DFT results

HSE06 + transition-state theory with r2SCAN prefactors predicts that an O vacancy in amorphous InGaZnO4 (168-atom sample no. 1) (remark: a learned potential made the glass; not checked against measurements; the highest saddle's energy is only estimated) has an Arrhenius E$_a$ of defect diffusivity D, charge +2, 100–400 °C of 1.60 eV and a log D$_0$ (base 10, D$_0$ in cm²/s) from the Arrhenius relation D = D$_0$ exp(-E$_a$/kT), q = +2, 100 to 400 °C of -1.2.